Cr7Ge (Pm-3)
functional: GAM
volume: 11.7 Å³ per atom